Calculated properties

Task: estimate the DFT (PBEsol) result for In$_{6}$GaNAs$_{6}$ (R3m, #160).
Answer: E$_{form}$ -0.02 eV per atom

Task: estimate the DFT (PBEsol) result for antifluorite K$_{2}$Te.
Answer: calculated VBM–CBM gap 2.16 eV